crystal & symmetry & functional & calculated band gap E$_{g}$ [eV] & experiment \\
\hline
BiSbSe$_{2}$Te & C2/m, No. 12 & PBE0@PBE & 1.07 & BiSbSe2Te (phase not stated): band gap 0.3 eV (single crystal, approximate, bulk gap of topological insulator) \\
β-platinum(II) iodide & - & PBEsol & 0.95 & - \\